Computed values

Crystal, System, Theory, Result
gaseous Hf(OC6H5)CpCl2, -, ωB97X-D3(BJ), molecular dipole moment 4.39 D
gaseous AlBr3, name: aluminium tribromide, ωB97M-V without VV10//ωB97X-D3(BJ), molecular dipole moment 0.01 D
gaseous MoHCl4, -, ωB97X-D3(BJ), molecular dipole moment 0.03 D
As + Cs system (two neutral atoms in free space), "lowest-energy state found, μ > 0 for Cs(δ+) polarity", scalar-relativistic r2SCAN, dipole moment μ at an interatomic distance of 2.2 Å 6.42 D; dipole moment μ at an interatomic distance of 2.4 Å 7.14 D; dipole moment μ at an interatomic distance of 2.6 Å 7.44 D; dipole moment μ at an interatomic distance of 2.8 Å 8.51 D
gaseous Sn(O2CH)2, name: bis(formato)tin, ωB97M-V without VV10//ωB97X-D3(BJ), molecular dipole moment 0.43 D
gaseous AlMe3(NH2Me), -, PBE0-D3(BJ), dipole moment μ 4.88 D; HOMO energy level -6.76 eV; calculated E_gap (HOMO-LUMO) 6.10 eV; ZPE 456.9 kJ/mol; standard molar entropy at 298 K 434 J/(mol K); calculated harmonic wavenumber of the strongest IR absorption band 742 cm⁻¹
gaseous MnI2, name: manganese diiodide, ωB97M-V without VV10//ωB97X-D3(BJ), molecular dipole moment 0.00 D
O + Sr system (two neutral atoms in free space), "lowest-energy state found, μ > 0 for Sr(δ+) polarity", scalar-relativistic r2SCAN, dipole moment μ at an interatomic distance of 0.45 Å 2.33 D; dipole moment μ at an interatomic distance of 0.5 Å 0.67 D; dipole moment μ at an interatomic distance of 0.6 Å 1.95 D; dipole moment μ at an interatomic distance of 0.7 Å 1.51 D; dipole moment μ at an interatomic distance of 0.8 Å 1.30 D; dipole moment μ at an interatomic distance of 0.9 Å 1.16 D
gaseous AsH2(iBu), -, PBE0-D3(BJ), dipole moment μ 1.06 D; HOMO energy level -7.17 eV; calculated E_gap (HOMO-LUMO) 6.87 eV; ZPE 361.8 kJ/mol; standard molar entropy at 298 K 364 J/(mol K); calculated harmonic wavenumber of the strongest IR absorption band 2194 cm⁻¹
gaseous Ga(hfac)3, "from the crystal with space group P21/c, 4 formula units per primitive cell, hypothetical packing copied from the Cr analogue", rev-vdW-DF2, molecular dipole moment 0.17 D; smallest harmonic vibrational wavenumber ν̃_min 4 cm⁻¹; average gallium–oxygen bond length 1.975 angstrom
gaseous AlMeCl2(SMe2), -, PBE0-D3(BJ), dipole moment μ 5.42 D; HOMO energy level -7.87 eV; calculated E_gap (HOMO-LUMO) 7.32 eV; ZPE 306.7 kJ/mol; standard molar entropy at 298 K 459 J/(mol K); calculated harmonic wavenumber of the strongest IR absorption band 511 cm⁻¹
gaseous Ir(chd), "name: (1,3-cyclohexadiene)iridium", ωB97M-V without VV10//ωB97X-D3(BJ), molecular dipole moment 1.90 D